## α-cristobalite SiO₂(101) surface with 4.9 single silanol groups per nm², band of the O-H stretch of weakly hydrogen-bonded OH bonded to Si (the higher in wavenumber of 2 such; one mode per cell) at the reacting site before the step O-HfCl3* + NH3 → O-HfCl2(NH2)* + HCl (earlier: HfCl4 binds at O-H and loses Cl as HCl), 1.6 nm² supercell
r2SCAN+rVV10 results
mean length of the bonds involved in the stretch: 0.963 Å
Cartesian spring constant between the bonded atoms along the internuclear axis: 49.5 eV/Å²
H···O hydrogen-bond length: 2.48 Å

## Si(100)-(2×1) with 0.5 ML NH₂ and 0.5 ML H (one of each on every dimer, NH₂ all on one side of the row), band of the Si-H stretch of SiH bonded to three Si (2 modes per cell) at the reacting site after the step N-H* + MoO2Cl2 → N-MoO2Cl* + HCl, 1.2 nm² supercell
rev-vdW-DF2 results
remark: the product may have lower forms
mean length of the bonds involved in the stretch: 1.504 Å

## β-Si3N4(0001) with 6.0 NH2 and 6.0 NH per nm², band of the C-H stretch of CH3 bonded to N (the higher in wavenumber of 2 such; 2 modes per cell) at the reacting site after the step N-H* + SiMe3(NMe2) → N-SiMe2(NMe2)* + CH4, 1.5 nm² cell
rev-vdW-DF2 results
remark: the product may have lower forms
mean length of the bonds involved in the stretch: 1.108 Å